Simulation summary

Calculations on Os diffusion by exchange with a vacancy in titanium mononitride in Fm-3m (on N's site, paired with a vacancy of N, rich limits set by the pure elements or spontaneous vacancies, ignoring other compounds) with RPBE on r²SCAN geometries (remark: the same calculation in r2SCAN missed its lab check; diffusion in real samples may be far faster) yield an activation energy of diffusion with equilibrium vacancies (Ti-rich) of 2.02 eV and an activation energy of diffusion with equilibrium vacancies (N-rich) of 3.79 eV. With ωB97M-V//ωB97X-D3(BJ), we obtain for the gas-phase dissociative ionization e⁻ + MgCp(NHtBu) → Mg(NHtBu) + Cp⁺ + 2 e⁻ (remark: not checked against measurements) a thermochemical threshold energy at 0 K of 11.99 eV. Calculations on the band of the bend of OH bonded to two Zn (mixed with the twist of SiH2 bonded to two O; torsion of OH bonded to Si; the higher in wavenumber of 2 such; one mode per cell) at the reacting site after the step O-SiH3* + H2O → O-SiH2(OH)* + H2 (earlier: SiH3(NiPr2) binds at O-H and loses NiPr2 as HNiPr2) on amorphous InGaZnO4 with 6.9 OH per nm² (1.2 nm² cell) with rev-vdW-DF2 (remark: such values missed their lab check in r2SCAN+rVV10; one small patch, and a learned potential made the glass; the product may have lower forms) yield a harmonic wavenumber of 781 cm-1. Calculations on polar orthorhombic (Pca21) HfO2 with Ho on 12.5% of the cation sites and compensating vacancies on 3.12% of the O sites (stress-free, one quasi-random Hf28Ho4O62 cell, uniform polarization reversal with the polar and spacer layers swapping roles) with LDA (remark: the same calculation in r2SCAN+rVV10 missed its lab check; real films switch at far lower fields) yield an intrinsic coercive field from the path's steepest slope (forward) of 8.1 MV/cm and an intrinsic coercive field from the path's steepest slope (backward) of 3.3 MV/cm. Calculations on a surface O atom (bonded to 2 Al; 2.8 Å below the adsorbate-free surface's top heavy atom) beside intact adsorbed RuCp2 on bare amorphous Al2O3 (coverage 0.90 per nm²) with r²SCAN+rVV10 (remark: one small patch, and a learned potential made the glass; a bond of the surface opens) yield a bond length O-Al of 1.72 Å. Calculations on silicon dangling bond backed by one germanium, one oxygen and one silicon atom near the interface of HfO2/SiO2 on Si0.75Ge0.25(001) strained to the silicon lattice (0.6 Å into the Si0.75Ge0.25 from interface 1, the upper (001) face of Si0.75Ge0.25 against SiO2, total charge 0, reaction: Si-H + H2S → Si-SH + H2) with RPBE (remark: one path at one site in one model; an end point may not be fully relaxed; the reactants have a lower arrangement; the products have a lower arrangement; not checked against measurements) yield a reaction energy (final less initial state) of 1.47 eV. With HSE06 on r²SCAN geometries, we obtain for a Zn atom (bonded to 4 O; 3.54 Å from the defect) at an O vacancy holding two H (charge +2; as one H on metal and a hydroxyl; the missing O was bonded to 1 In and 3 Zn; nearest metals Zn at 1.7 Å, In at 1.9 Å, Zn at 2.2 Å, Zn at 2.7 Å and In at 3.3 Å) in amorphous In-Zn oxide (In:Zn = 1:2) (remark: such values missed their lab check; a learned potential made the glass) a quadrupole coupling C_Q of ⁶⁷Zn of -18.7 MHz. With r²SCAN, we obtain for (100) cleavage of cobalt monosilicide in P213 (B20 structure, cut between atomic planes 1.28 Å apart, with Co and Si outermost on both sides) (remark: r2SCAN probably overstates the clean faces' magnetism) a largest atomic magnetic moment (at a rigid opening of 1.4 Å) of 0.81 μB, a largest atomic magnetic moment (at a rigid opening of 1.9 Å) of 1.01 μB, a largest atomic magnetic moment (at a rigid opening of 2.6 Å) of 1.08 μB, a largest atomic magnetic moment (at a rigid opening of 3.6 Å) of 1.10 μB and a largest atomic magnetic moment (rigidly separated, far apart) of 1.10 μB. Calculations on a Hf-for-Si substitution neighboring a C-for-Si substitution in beta-trisilicon tetranitride (charge -1, spin 1/2, about Cs symmetry, nucleus: Hf with 5 N at 2.01 to 2.30 Å, part of the defect, 2.97 Å from the atom with the most spin) with DD-PBE0 on HSE06 geometries (remark: the isotropic part lacks core polarization) yield an isotropic ¹⁷⁷Hf hyperfine coupling a of 52.6 MHz and an axial ¹⁷⁷Hf hyperfine coupling b (A∥ = a + 2b) of -0.83 MHz. Calculations on a Ca-for-W substitution in 2H-tungsten(IV) selenide with HSE06 (remark: this charge state isn't settled) yield a distance from the Ca atom to its nearest neighbour, Se (charge -3) of 2.68 Å and a displacement of the Ca atom from the lattice site (charge -3) of 0.01 Å. Calculations on a Hg-for-Zr substitution in m-zirconium oxide (charge -1, spin 1/2, about C1 symmetry, nucleus: Zr with 7 O at 2.06 to 2.29 Å, 2.11 Å from the atom with the most spin) with r²SCAN on HSE06 geometries (remark: this charge is never the stable one) yield a quadrupole coupling eQVzz/h of ⁹¹Zr of -24.2 MHz and a net spin on the atom (in its Voronoi cell) of -0.003 electrons. Calculations on the surface step H2O* + Cl* → HCl* + OH* on the Al-terminated (110) surface of D0_23 ZrAl3 with r²SCAN+rVV10//rev-vdW-DF2 (remark: the same calculation in rev-vdW-DF2 missed its lab check) yield an activation barrier from the separately adsorbed reactants of 0.87 eV. Calculations on a Se-for-O substitution in beta-gallia (on the O site with 3 Ga neighbours at a mean 1.91 Å, net spin 1 μB at charge +1 and 0 μB at charge 0) with HISS (remark: one charge is never the lowest (negative U); this method missed its lab check) yield a transition level above valence band (+1/0) of 1.99 eV and a transition level below conduction band (+1/0) of 3.40 eV. With r²SCAN with half a core hole, we obtain for an O atom (neighbours Ga at 1.83 Å (which has 4 O), Zn at 2.03 Å (5 O), In at 2.14 Å (5 O)) in amorphous indium gallium zinc oxide with an atomic ratio of In:Ga:Zn = 1:3:2 (defect-free, quenched sample 6, 1 eV broadening, energy scale calibrated to ZnO's measured peak) (remark: not checked against measurements; a learned potential made the glass) a peak cross-section of the O K-edge absorption (1st of 4 peaks) of 0.88 Mb, a peak cross-section of the O K-edge absorption (2nd of 4 peaks) of 0.96 Mb, a peak cross-section of the O K-edge absorption (3rd of 4 peaks) of 0.92 Mb and a peak cross-section of the O K-edge absorption (4th of 4 peaks) of 0.73 Mb. Calculations on gaseous LaCl3(py) (name: trichloro(pyridine)lanthanum) with ωB97X-D3(BJ) yield a Hirshfeld charge on the La atom of 0.75 e, a least positive Hirshfeld charge on one Cl atom of -0.36 e, a most positive Hirshfeld charge on one Cl atom of -0.35 e and a Hirshfeld charge on the pyridine ligand of 0.31 e. Calculations on interstitial H neighboring a W-for-Hf substitution in ordered Hf0.5Zr0.5O2 in Pc (polar orthorhombic phase, Hf and Zr in alternate (001) planes, charge -2, spin 1/2, about C1 symmetry, nucleus: Zr with 7 O at 2.05 to 2.22 Å, 3.44 Å from the atom with the most spin) with DD-PBE0 on HSE06 geometries yield a net spin on the atom (in its Voronoi cell) of 0.004 electrons. With PBE0-D4//rev-vdW-DF2, we obtain for gaseous CdBr2 in the saturated vapor over solid CdBr2 (layered structure, space group P63mc, 2 formula units per primitive cell) (remark: the same calculation in rev-vdW-DF2 missed its lab check on differences between like compounds; melting and decomposition are ignored) a mole fraction (at the temperature where the vapor pressure is 1 Torr) of 1. Calculations on a single W adatom on Cu(100) under 3% of biaxial compression with r²SCAN+rVV10 (remark: this method missed its lab check on metal adatoms; functionals disagree on its spin; one such structure, met by chance) yield an adsorption energy from the free atom, once it has entered or rearranged the surface of -4.844 eV. With LAK on r²SCAN geometries, we obtain for an In atom (neighbours O at 2.03 and 2.05 Å; H at 2.30 Å; nearest metal Zn at 3.17 Å; 2.3 Å from the defect) with the most spin in its sphere at an O vacancy holding one H (charge 0; as H on metal; the missing O was bonded to 1 In and 2 Zn; nearest metals Zn at 1.8 Å, Zn at 1.9 Å, In at 2.5 Å, Zn at 2.8 Å and In at 3.0 Å) in amorphous indium gallium zinc oxide with an atomic ratio of In:Ga:Zn = 1:1:4 (remark: not checked against measurements; a learned potential made the glass; the isotropic part lacks core polarization; this form is never the stable one in HSE06) an isotropic ¹¹⁵In hyperfine coupling of 6652 MHz, a principal ¹¹⁵In hyperfine value (smallest in size) of 6543 MHz, a principal ¹¹⁵In hyperfine value (middle in size) of 6554 MHz and a principal ¹¹⁵In hyperfine value (largest in size) of 6858 MHz. Calculations on CO adsorbed on the O-precovered (6.6 nm⁻²), Al/Co-terminated CoAl(110) surface (0.91 nm² cell) with RPBE//rev-vdW-DF2 (remark: the same calculation in rev-vdW-DF2 missed its lab check on clean surfaces; the program warned about an electronic state) yield an adsorption energy (negative if bound) of -1.86 eV and a change in adsorption energy from the clean surface (positive if weaker) of 0.04 eV. Calculations on Au on Si's site next to Se on Si's site in diamond cubic Si in Fd-3m (in its lowest form at each charge) with r²SCAN (remark: the spin is unsure) yield a lowest principal value of the elastic dipole (positive if it expands the crystal) (charge +1, Fermi level at the valence band top) of 3.1 eV, a middle principal value of the elastic dipole (positive if it expands the crystal) (charge +1, Fermi level at the valence band top) of 3.1 eV and a highest principal value of the elastic dipole (positive if it expands the crystal) (charge +1, Fermi level at the valence band top) of 10.3 eV. Calculations on an ordered monolayer of the thiol C18H38S (R-SH → RS* + ½ H2, R = octadecyl) on bare CoSi2(111), ending in a Si-Co-Si trilayer with r²SCAN+rVV10 on rev-vdW-DF2 geometries (remark: this kind of calculation missed its lab check) yield a packing density with the lowest energy per molecule (out of 3.28, 4.1 and 5.47) of 3.28 molecules/nm². With ωB97X-D3(BJ), we obtain for the protolytic elimination of CH4 from Ga(CH3)(OH)2 + H2O to form Ga(OH)3 in the gas phase a Ga-O distance (new bond in the first product) of 1.78 Å, a Ga-O Mayer bond order (new bond in the first product) of 1.16, a Hirshfeld charge on the Ga in the first product of 0.69 e, a H-C distance (new bond in the second product) of 1.10 Å and a H-C Mayer bond order (new bond in the second product) of 1.00. Calculations on Si-Ge bond oxidation by H2O2 + F⁻ (aqueous, SiGe cluster model SiH(OH)2-GeH3) (3 further explicit waters, etchant at 1 mol/L, its parts already together, multistep oxidation) with r²SCAN-D4/SMD//B3LYP-D4 (remark: this method missed its lab check; the change with temperature is unreliable; ωB97M-V's barriers for Ge and SiGe are far above those from measured etch rates) yield a log10 of the Eyring rate per bond in s⁻¹ (80 °C, 1 mol/L of preassociated etchant) of 6.7. Calculations on the reaction Si-O + HCl → Si-Cl + H-O of one molecule with one Si-O bond in BPSG with an atomic ratio B:P:Si = 3:2:14 (modeled as Si28B6P4O75) (at one 1.61 Å bond picked as typical, with the attacked Si bonded to 4 O, and the leaving O to 2 Si at an angle of 150° to the bond) with rev-vdW-DF2 on r²SCAN+rVV10 geometries (remark: the same calculation in r2SCAN+rVV10 missed its lab check on reaction energies; the glass is a bond-switching model) yield a reaction energy (from the free gas and the empty glass, negative if favourable) of 0.98 eV. Calculations on gaseous Pt(vtms)(CO)2 (name: dicarbonyl(vinyltrimethylsilane)platinum) with binary-encounter-Bethe (BEB) theory on G0W0 levels//ωB97X-D3(BJ) (remark: not checked against measurements) yield a peak total electron-impact ionization cross section of 31.6 Å² and an electron energy at the peak of the ionization cross section of 74 eV. Calculations on a single interstitial Ca atom in a-Ga2O3 (charge +2, mean over cells) with HSE06 on r²SCAN geometries (remark: not checked against measurements; a learned potential made the glass; a lower path may be missing) yield a barrier to migrate 10 Å from its lowest site of 3.37 eV. With rev-vdW-DF2, we obtain for the reaction COOH* → CO* + OH* on Si-terminated ZrSi2(021) (axes c < a < b) (remark: the barrier may be too low, as DFT didn't follow the whole path) a C-O distance in the transition state (breaking bond) of 2.15 Å, a magnitude of the transition state's imaginary frequency (rigid slab) of 174 cm-1, a net Bader charge on the adsorbate in the transition state of -0.99 e and a zero-point correction to the forward barrier of -0.13 eV. Calculations on an O atom (bonded to 1 Ga and 2 Zn at 1.81 to 1.98 Å) in amorphous indium gallium zinc oxide with an atomic ratio of In:Ga:Zn = 1:4:1 (defect-free, quenched sample 5) with HSE06 on r²SCAN geometries (remark: such values missed their lab check; a learned potential made the glass; the sign means little, as η is near 1) yield a quadrupole coupling C_Q of ¹⁷O of -5.01 MHz. With r²SCAN ΔSCF on r²SCAN+rVV10 geometries, we obtain for a Cl atom (in ClH2Si; bonded to Si) of the adsorbed product of the step SiH2Cl2 → SiH2Cl* + Cl* on bare (111)-oriented gold surface (coverage 0.86 per nm²) (remark: not checked against measurements; the real surface's full reconstruction is left out; the product may have lower forms) a core-level Cl 2p3/2 binding-energy shift (relative to Cl bonded to Si in gaseous SiH2Cl2, after adding the adsorbate-free surface's work function) of -2.53 eV, an initial-state part of the Cl 2p3/2 shift (relative to Cl bonded to Si in gaseous SiH2Cl2, after adding the adsorbate-free surface's work function) of -0.12 eV and a final-state (screening) part of the Cl 2p3/2 shift (relative to Cl bonded to Si in gaseous SiH2Cl2, after adding the adsorbate-free surface's work function) of -2.41 eV. With HSE06, we obtain for an N dangling bond (backed by two Al and one Ga) with added F near the interface of SiO2 on the polar faces of Al0.25Ga0.75N (1.0 Å into the Al0.25Ga0.75N from interface 2, the N face, (000-1), of Al0.25Ga0.75N against SiO2) (remark: one site in one model; shallow levels aren't counted; a lower structure may be missing; the passivant doesn't stay bonded at the defect; the defect moves or rebonds away from this site) a stable charge with the Fermi level at the VBM of Al0.25Ga0.75N of 0.00 e and a stable charge with the Fermi level at the CBM of Al0.25Ga0.75N of -2 e. Calculations on C on O's site near the interface of amorphous SiO2 on β-Ga2O3(-201) (3.2 Å into the β-Ga2O3 from interface 1) with r²SCAN (remark: one site in one model; one charge is only metastable; includes a wider rearrangement of the stack; an unsure charge correction; the same calculation in HSE06 missed its lab check) yield a transition level above valence band of β-Ga2O3 (+5/+4) of -0.31 eV and a transition level above valence band of β-Ga2O3 (+4/+3) of 3.55 eV.